Calculated properties

Pt$_{2}$Pd$_{3}$Zn$_{2}$ (C2/m) by DFT (r2SCAN) -> formation energy -0.37 eV/atom
Sn$_{2}$O$_{3}$ (R-3) by MACE-MPA-0 (machine-learned potential) (remark: doubtful: it includes the strain energy of another functional's geometry) -> formation energy -1.64 eV/atom